| crystal | space group | case | theory | E_vac − EF [eV] |
|---|---|---|---|---|
| ZnZr3N(110) slab | Cmcm, no. 63 | t_film = 6.4 Å | r2SCAN | 3.3 |